1. transition state for acid hydrolysis of the Mo-O bond of MoO2(OH)-OMoO2OH (a MoO3 cluster model) by H3O⁺ in water, 2 further explicit waters, etchant at 1 mol/L, hydrolysis; at this point: Mo-O breaks and H transfer: B3LYP-D4/C-PCM Mo-O distance (bond to the leaving group) 2.228 Å, magnitude of the imaginary frequency 604 cm-1
2. the transition state in the aqueous cleavage of the Mo-O bond of MoO2(OH)-OMoO2OH (a cluster model of MoO3) by water, 6 further explicit waters, in pure water, hydrolysis; at this point: Mo-O breaks: B3LYP-D4/C-PCM Mo-O distance (bond to the leaving group) 3.112 Å, magnitude of the imaginary frequency 52 cm-1
3. gas-phase protolysis MoHCp(CO)3 + HCOOH → Mo(HCOO)Cp(CO)3 + H2: ωB97X-D3(BJ) Mo-O distance (new bond in the first product) 2.14 Å, Mo-O Mayer bond order (new bond in the first product) 0.65, Hirshfeld charge on the Mo in the first product 0.41 e, H-H distance (new bond in the second product) 0.76 Å, H-H Mayer bond order (new bond in the second product) 1.00